We ran HSE06 on a Mo-for-Ge substitution (Mo_Ge) in tetragonal GeO2 (remark: less sure for a partly filled d or f shell; a charge may not be stable; the host's gap may be too narrow) and found that its transition level above valence band (0/-1) is 3.71 eV and its transition level below conduction band (0/-1) is 0.10 eV.
We ran r2SCAN on cleavage along a (111) plane doped with In at Si sites in Si [#227] (1.95 In atoms/nm² (1 per 4 primitive surface cells), charge-neutral supercell, cleaved between atomic layers 2.36 Å apart) and found that its largest atomic magnetic moment (at a rigid opening of 1.4 Å) is 0.09 μB, its largest atomic magnetic moment (at a rigid opening of 2.2 Å) is 0.24 μB and its largest atomic magnetic moment (rigidly separated, far apart) is 0.25 μB.